Calculated properties

With PBEsol on r2SCAN geometries, we obtain for B_Zr in a-ZrB₂ (averaged over sites) (remark: not checked against measurements; a learned potential made the glass; some hops don't start from their lowest state; sites were chosen for an easy hop of the host's atom) a migration energy for exchange with a neighbouring Zr vacancy of 0.70 eV.